DFT results

## alpha-Cu₃V₂O₈ (space group P1̄), vanadium-site Si (Si_V), 1 in every 4 substituted
HSE06 results
calculated HOMO-LUMO energy gap ΔE_HL: 1.821 eV
net spin magnetisation per cell: 5 μ_B
maximum local spin moment: 0.769 μ_B

## RbFeSe₂ (space group C2/c), Se-site Cl (Cl_Se), 1 in every 16 substituted
r²SCAN+rVV10 results
calculated HOMO-LUMO energy gap ΔE_HL: 0.482 eV

## In₆GaP₃As₄ (space group R3m)
LDA results
calculated HOMO-LUMO energy gap ΔE_HL: 0.000 eV

## GaB2P3 (space group P3m1)
r²SCAN+D3(BJ) results
calculated HOMO-LUMO energy gap ΔE_HL: 0.042 eV

## Sc₄C₃ (space group I4̄3d), Sc-site Fe (Fe_Sc), 1 in every 16 substituted
r2SCAN results
calculated HOMO-LUMO energy gap ΔE_HL: 0.000 eV

## Sc₃GaAl₄N₈ (space group Cm), Sc-site Sr (Sr_Sc) (site 1 of 3), 1 in every 6 substituted
PBEsol results
calculated HOMO-LUMO energy gap ΔE_HL: 0.493 eV

## In₃PAs₂ (space group Pm)
PBEsol+U results
calculated HOMO-LUMO energy gap ΔE_HL: 0.000 eV

## BaAgTeF (space group P4/nmm), Ag-site Cd (Cd_Ag), 25% Cd substitution
DD-RSH-CAM results
calculated HOMO-LUMO energy gap ΔE_HL: 0.000 eV

## SnSiGe₂ (space group Pmm2)
LDA results
remark: doubtful: the k-points may have missed a band edge, or a crossing of bands
calculated HOMO-LUMO energy gap ΔE_HL: 0.144 eV

## red lead (Pb₃O₄), O-site P (P_O) (site 1 of 2), 1 in every 16 substituted
r²SCAN+rVV10 results
calculated HOMO-LUMO energy gap ΔE_HL: 0.517 eV

## SrZrO₃ (space group Pnma), O-site P (P_O) (site 2 of 2), 1 in every 24 substituted
ωB97X results
calculated HOMO-LUMO energy gap ΔE_HL: 6.658 eV
net spin magnetisation per cell: 1 μ_B
maximum local spin moment: 0.351 μ_B

## BaCu₃O₄ (space group Cmmm)
BEEF-vdW results
remark: doubtful: the moment doesn't fit the electron count, so bands are partly filled on this k-mesh
calculated HOMO-LUMO energy gap ΔE_HL: 0.000 eV